DFT results

YRhAuAg (Pmmm)
functional: hybrid DFT (HSE06)
heat of formation: -0.64 eV per atom

CsRbAsBr5 (Imm2)
functional: r2SCAN+D3(BJ)
heat of formation: -1.46 eV per atom